Within r2SCAN, Ta₂ZrTiSi₄ (Pm) is found to have a formation energy of -0.65 eV/atom.

GaAl7As8 (Pmm2) was studied in PBEsol, where its formation energy equals -0.42 eV/atom.